Simulation summary

Nb2TaMo6 in C2/m, -4.5% strain along [100], no Poisson relaxation | r2SCAN | density of electronic states g(E) within roughly 0.2 eV on either side of the Fermi level: 0.473 states/eV per atom | strain energy: 44.03 meV per atom | applied uniaxial stress (σ > 0 for tension): -19.89 GPa
IrCuAl2 in Cmme, at 6 GPa | r2SCAN | density of electronic states g(E) within roughly 0.2 eV on either side of the Fermi level: 0.072 states/eV per atom
ordered Sn2.5Si1.5Pb in Imm2 | vdW-DF2 | density of electronic states g(E) within roughly 0.2 eV on either side of the Fermi level: 0.209 states/eV per atom
Al2CS in R-3m | optB88-vdW | density of electronic states g(E) within roughly 0.2 eV on either side of the Fermi level: 0.052 states/eV per atom
ordered Zr0.5Hf0.5WC2 in C2/m | r2SCAN | density of electronic states g(E) within roughly 0.2 eV on either side of the Fermi level: 0.272 states/eV per atom
La3LuBiSb3 in Amm2 | LAK | density of electronic states g(E) within roughly 0.2 eV on either side of the Fermi level: 0.096 states/eV per atom
HfTaV2Ge2 in P4mm | PBEsol | density of electronic states g(E) within roughly 0.2 eV on either side of the Fermi level: 0.405 states/eV per atom | polycrystalline shear modulus in the Voigt-Reuss-Hill approximation: 64.03 GPa | Hill Young's modulus EH: 172.4 GPa | C11: 232.4 GPa | C12: 213.3 GPa | C13: 109.4 GPa
SiC in P-4m2, +1% biaxial strain in (001), no Poisson relaxation | BLYP | density of electronic states g(E) within roughly 0.2 eV on either side of the Fermi level: 0.280 states/eV per atom
MgCo2Sn in P4/mmm | PBEsol+SOC | density of electronic states g(E) within roughly 0.2 eV on either side of the Fermi level: 0.556 states/eV per atom
Cu3CaTe4 in P-43m | r2SCAN+rVV10 | density of electronic states g(E) within roughly 0.2 eV on either side of the Fermi level: 0.768 states/eV per atom
Pt3NiZn in Cmcm, no spin | r2SCAN | density of electronic states g(E) within roughly 0.2 eV on either side of the Fermi level: 1.087 states/eV per atom | energy with respect to the ferromagnetically initialized state: 167.8 meV per Ni atom
PdCrSe4 in P2/m | r2SCAN | density of electronic states g(E) within roughly 0.2 eV on either side of the Fermi level: 0.386 states/eV per atom | DOS spin polarization near EF: 26.61 % | maximum local spin moment: 2.962 μB